Calculated properties

r2SCAN+rVV10 gives sodium azide in C2/m, monoclinic a net spin moment of 0.00 Bohr magnetons per atom.
r2SCAN+U predicts that Mn2GeRuO6 in R3, rhombohedral has a theoretical direct band gap of 0.36 eV.
r2SCAN+U predicts that SrNiOsO6 in P312, trigonal has a ρ_calc of 5.87 g/cm^3 and an E_hull (compound itself excluded from the hull) of 28 meV per atom.
DFT-r2SCAN gives LiHfIr2H6 in Fm-3m, cubic a ρ_calc of 11.06 g/cm^3, an E_hull (compound itself excluded from the hull) of 190 meV per atom, an E_coh of 3.87 eV atom⁻¹ and a DOS at E_F of 0.16 per eV per atom.
DFT-r2SCAN gives Li6OF4 in C2/m, monoclinic a ρ_calc of 2.36 g/cm^3 and an E_coh of 4.18 eV atom⁻¹.
r2SCAN+U gives Li2MoTcO6 in R3, rhombohedral a maximum local magnetic moment of 1.44 μB, a magnetization of 0.00 T and a ferromagnetic stabilization energy relative to the lowest competing magnetic order of -75 meV per magnetic atom.
DFT-PBE gives K2MnCrS4 in I-4, tetragonal a maximum local magnetic moment of 3.70 μB, a magnetization of 0.00 T and a ferromagnetic stabilization energy relative to the lowest competing magnetic order of -3.5 meV per magnetic atom.
DFT-r2SCAN predicts that CoPt2Se4 in C2/m, monoclinic has a ρ_calc of 9.52 g/cm^3, an E_hull (compound itself excluded from the hull) of 157 meV per atom, an E_coh of 3.99 eV atom⁻¹ and a DOS at E_F of 0.41 per eV per atom.
G0W0 with the Bethe-Salpeter equation (from r2SCAN) gives KH4F5 in P422, tetragonal (remark: estimated for the indirect exciton, with the direct one at 10.86 eV) a theoretical optical band gap (G0W0-BSE) of 10.72 eV.
DFT-HSE06 gives NaLiHgO2 in P4/nmm a theoretical energy band gap of 3.56 eV.
r2SCAN+rVV10 predicts that K3BeH5 in I4/mcm, tetragonal has a net spin moment of 0.00 Bohr magnetons per atom.
DFT-r2SCAN predicts that ordered Cs0.5Rb1.5S in P-4m2, tetragonal has a net spin moment of 0.00 Bohr magnetons per atom.
an optimally tuned hybrid (PBE-based) predicts that Cs2ThCl6 in Fm-3m, cubic has a tuned SR EXX fraction of 46.4 % and a spread of the Wannier function used for tuning of 1.70 Å².
HSEsol gives BaCaMgTe3 in Cmcm, orthorhombic a net spin moment of 0.00 Bohr magnetons per atom.
DFT-PBE gives CeSF in P4/nmm a ρ_calc of 5.73 g/cm^3, an E_hull (compound itself excluded from the hull) of -27 meV per atom, an E_coh of 5.79 eV atom⁻¹ and a DOS at E_F of 0.93 per eV per atom. Experiment gives CeSF (P4/nmm) a density of 5.62 g/cm³ (tetragonal PbFCl type, 298 K, directly measured, not X-ray).
DFT-r2SCAN predicts that ordered Ba0.5Sr0.5BrF in P4mm, tetragonal has an E_hull (compound itself excluded from the hull) of 14 meV per atom.